## H segregant at the N-terminated Ru(0001)/TiN(111) coincidence interface, one solute atom per 1.01 nm², matched at 16:13 surface cells, rotated by 13.9°, TiN strained by 0.3% and 0.3%
DFT (PBEsol) results
remark: not checked against measurements; an idealized interface, with no sites tried inside the TiN
segregation energy from interstitial solution in bulk ruthenium to the energetically most favourable site (negative if bound): 0.01 eV